First-principles data

PBEsol ΔSCF on r2SCAN geometries gives a substitutional Zr atom in c-silicon (charge 0, atom: Si with 4 Si at 2.36 to 2.38 Å, 3.7 Å from the defect) (remark: such values missed their lab check; one k-point can split like atoms by about 0.3 eV; the frozen core may make Si's shifts 10 to 20% too large) a Si 2p core-electron binding energy shift (ΔCEBE) relative to the pristine lattice of 0.14 eV.